Calculated properties

CuCo2O4 [I4_1/amd] by r2SCAN+U -> magnetisation 0.18 T
ScCo6Ge4Si2 [P6/mmm] by DFT-r2SCAN -> bulk modulus 191 GPa
KLu(C2O4)2·4H2O [I4_1/a] by r2SCAN+rVV10 -> nearest neighbours (H–O) 0.97 Å, nearest neighbours (C–O) 1.25 Å, nearest neighbours (Lu–O) 2.29 Å, nearest neighbours (K–O) 2.74 Å
BaZn2Ga [R-3m] by DFT-r2SCAN -> permittivity at 633 nm (ε1) -3.2, permittivity at 633 nm (ε2) 13
NdMn4Al8 [I4/mmm] by DFT-r2SCAN -> nearest neighbours (Mn–Mn) 2.56 Å, nearest neighbours (Mn–Al) 2.59 Å, nearest neighbours (Nd–Al) 3.09 Å
Sc5P4Se [I4/m] by DFT-r2SCAN -> electrons per atom (filled shells, Sc 3d) 1.8, band centre from the Fermi level (filled shells, Sc 3d) -3.24 eV, electrons per atom (filled shells, P 3p) 4.1, band centre from the Fermi level (filled shells, P 3p) -3.14 eV, electrons per atom (filled shells, Se 4p) 4.7, band centre from the Fermi level (filled shells, Se 4p) -4.64 eV
Sr2RhZn3 [Pmm2] by DFT-r2SCAN -> electrons per atom (filled shells, Rh 4d) 9.0, band centre from the Fermi level (filled shells, Rh 4d) -1.78 eV, electrons per atom (filled shells, Zn 3d) 10, band centre from the Fermi level (filled shells, Zn 3d) -7.40 eV
MoPd6Pt2 [C2/m] by DFT-r2SCAN -> permittivity at 633 nm (ε1) -20, permittivity at 633 nm (ε2) 38
CsAuO2 [Cmcm] by DFT-r2SCAN -> distance to the next valence band 0.00 eV
K2PdPtBr6 [Fm-3m] by r2SCAN+rVV10 -> volume 27.7 Å³ per atom
TiRhGa2 [Cmcm] by DFT-r2SCAN -> reflectance (450 nm) 49 %, reflectance (550 nm) 49 %, reflectance (633 nm) 54 %, reflectance (650 nm) 54 %
Sr2Au7Zn12 [P-6] by DFT-r2SCAN -> elastic constant (C11) 111 GPa, elastic constant (C12) 76.6 GPa, elastic constant (C13) 70.8 GPa, elastic constant (C33) 111 GPa, elastic constant (C44) 28.8 GPa
Ti2Mo2Rh [I4/mmm] by DFT-r2SCAN -> shear modulus 98.4 GPa, Young's modulus 256 GPa, Poisson ratio 0.30, density 8.49 g/cm³, hydrostatic bulk modulus 213 GPa, universal anisotropy index 0.11
rock salt TiN by DFT-r2SCAN -> reflectance (450 nm) 18 %, reflectance (550 nm) 73 %, reflectance (633 nm) 86 %, reflectance (650 nm) 88 %
LaAu2Ga3 [P6/mmm] by DFT-r2SCAN -> interband ε2 (3 eV) 13, interband ε2 (5 eV) 6.3
Ac2CuO4 [I4/mmm] by DFT-r2SCAN -> nearest neighbours (Cu–O) 1.92 Å, nearest neighbours (Ac–O) 2.49 Å
Ra3P2S8 [P-3m1] by r2SCAN+rVV10 -> electron effective mass 0.50 electron masses
Sc4CBi2N [P-3m1] by DFT-r2SCAN -> resistivity times mean free path along worst axis 121 ×10⁻¹⁶ Ω m²
Au4GaSn5 [Immm] by DFT-r2SCAN -> formation energy -0.06 eV per atom
YScPt4In2 [P-6m2] by DFT-r2SCAN -> colour CIELAB (L*) 73, colour CIELAB (a*) 2, colour CIELAB (b*) -1, colour CIELAB (C*) 3
CsSBr2 [C2] by r2SCAN+rVV10 -> electron mass (at 9° from [10−1]) 5.7 m_e, electron mass (along b) 10 m_e, electron mass (at 25° from [101]) 18 m_e
Y2AuZn4Al3 [P-4m2] by DFT-r2SCAN -> interband ε2 (0.5 eV) 57, interband ε2 (0.75 eV) 35, interband ε2 (1 eV) 24, interband ε2 (1.25 eV) 22, interband ε2 (1.5 eV) 20, interband ε2 (2 eV) 16
La2Ir4SnSi3 [P-4m2] by DFT-r2SCAN -> states at the Fermi level per eV per atom of its element (La 5d) 0.48, states at the Fermi level per eV per atom of its element (La 4f) 0.071, states at the Fermi level per eV per atom of its element (Ir 5d) 0.36, states at the Fermi level per eV per atom of its element (Sn 5s) 0.034, states at the Fermi level per eV per atom of its element (Sn 5p) 0.36, states at the Fermi level per eV per atom of its element (Si 3p) 0.26
Sr2MnAlO6 [Fm-3m] by DFT-r2SCAN -> mean spins with what they induce (Mn) 3.9 μB